Computed values

compound  symmetry  functional  bulk modulus [GPa]
tetragonal MgPb3Se2S2  I4/mmm  r²SCAN+rVV10  59
Au4Be3  Im-3m  GGA-PBEsol  153
KMn4As3  P4/mmm  r²SCAN  34
monoclinic scandium titanium oxide (Sc6Ti2O13)  Cm  r²SCAN  160